Calculated properties

crystal	system	functional	remark	¹¹⁵In C_Q [MHz]
a-InGaZnO$_{4}$ (cooling rate 270 K/ps)	In atom (bonded to 6 O at 2.06 to 2.30 Å), quenched structure 2, no defects	LAK on r²SCAN geometries	such values missed their lab check, which had only other elements; a learned potential made the glass	180